r²SCAN gives the (111) surface of Fe3Al2B2 [Cmmm] a work function φ of 4.75 eV.

r²SCAN gives the (001) surface of tetragonal SrRuSi (strontium ruthenium silicide) [P4/nmm] a work function φ of 2.62 eV.

r²SCAN+rVV10 predicts that the orthorhombic Mo-Ga compound MoGa<sub>2</sub>(311) surface [Fddd] has a work function φ of 4.48 eV.

r²SCAN gives the tetragonal Mn-Ni compound MnNi<sub>4</sub>(121) surface [I4/m] a work function φ of 4.75 eV.

GGA-PBEsol predicts that the (010) surface of orthorhombic Zr<sub>3</sub>NiO (zirconium nickel oxide) [Cmcm] (nonmagnetic calculation) has a work function φ of 3.62 eV.

r²SCAN gives the (001) surface of orthorhombic Zr<sub>4</sub>ZnO<sub>2</sub> (zirconium zinc oxide) [Cmcm] a work function φ of 3.13 eV.

r²SCAN predicts that the (101) surface of orthorhombic ErNiSi (erbium nickel silicide) [Pnma] (nonmagnetic calculation) has a work function φ of 2.95 eV.

r²SCAN predicts that the (10-10) surface of Pt2In3 [P-3m1] has a work function φ of 4.31 eV.

r²SCAN gives the (10-14) surface of CoMnN2 [R-3m] a work function φ of 4.03 eV.

r²SCAN predicts that the (112) surface of Ni6AlGe [P4/mmm] has a work function φ of 4.82 eV.

r²SCAN predicts that a (103)-oriented surface of Pt₂DySi₂ [#139] has a work function φ of 4.21 eV.

r²SCAN gives the orthorhombic Cu<sub>4</sub>S<sub>3</sub>Br(010) surface [Pmn2<sub>1</sub>] a work function φ of 5.87 eV.

r²SCAN gives the (13-41) surface of NdCo12B6 [R-3m] a work function φ of 4.68 eV.

r²SCAN predicts that the orthorhombic Zr-Al compound Zr<sub>2</sub>Al<sub>3</sub>(010) surface [Fdd2] has a work function φ of 3.84 eV.

r²SCAN predicts that the tetragonal Mo-Zn-Al compound MoZnAl<sub>2</sub>(213) surface [I4/mmm] has a work function φ of 4.32 eV.

r²SCAN gives the (201) surface of tetragonal Nb<sub>3</sub>B<sub>2</sub> (niobium boride) [P4/mbm] a work function φ of 4.20 eV. Experimentally, Nb3B2 (P4/mbm) has a work function of 3.3 eV (thermionic emission).

r²SCAN gives the rhombohedral Fe-Ga compound Fe<sub>6</sub>Ga(10-10) surface [R-3m] a work function φ of 4.09 eV.

r²SCAN gives the (100) surface of orthorhombic ScNi<sub>4</sub>Si (scandium nickel silicide) [Cmmm] (nonmagnetic calculation) a work function φ of 4.33 eV.

r²SCAN gives the cubic Ti-Pt-In compound Ti<sub>6</sub>PtIn(111) surface [Pm-3] a work function φ of 3.58 eV.

r²SCAN gives the (001) surface of YMnB [P4/nmm] a work function φ of 3.60 eV.

r²SCAN gives the (310) surface of tetragonal Sc<sub>2</sub>CuSi<sub>2</sub> (scandium copper silicide) [P4/mbm] a work function φ of 3.81 eV.

r²SCAN predicts that the tetragonal Sc-Pd-Zn compound Sc<sub>4</sub>PdZn<sub>3</sub>(110) surface [P4/mmm] has a work function φ of 3.82 eV.

r²SCAN predicts that the (100) surface of orthorhombic Ho<sub>3</sub>AlC<sub>3</sub> (holmium aluminum carbide) [Pnma] has a work function φ of 2.95 eV.

r²SCAN gives the (11-20) surface of delta-Ni2Al3 [P-3m1] (no spin) a work function φ of 4.80 eV.

r²SCAN predicts that the (010) surface of orthorhombic Ti<sub>3</sub>CuO (titanium copper oxide) [Cmcm] has a work function φ of 3.80 eV.

r²SCAN gives the (11-3) surface of monoclinic Ra<sub>3</sub>RuO<sub>6</sub> (radium ruthenium oxide) [C2/m] a work function φ of 4.45 eV.

r²SCAN gives the rhombohedral Mg-Rh-Pb compound Mg<sub>3</sub>Rh<sub>4</sub>Pb(11-20) surface [R-3m] a work function φ of 4.28 eV.

r²SCAN gives the hexagonal manganese arsenide(20-21) surface a work function φ of 4.71 eV.

r²SCAN predicts that the (100) surface of La12Ni6Pb [Im-3] (no spin) has a work function φ of 2.82 eV.

r²SCAN predicts that the tetragonal Hf-Ni-Ga compound Hf<sub>4</sub>NiGa(332) surface [P4/mcc] has a work function φ of 4.08 eV.

r²SCAN predicts that the (111) surface of cubic Mg<sub>2</sub>Ir<sub>6</sub>B (magnesium iridium boride) [Fm-3m] has a work function φ of 4.92 eV.

r²SCAN predicts that the tetragonal Ta-Ni-Ga compound Ta<sub>4</sub>NiGa(211) surface [P4/mcc] (nonmagnetic calculation) has a work function φ of 4.47 eV.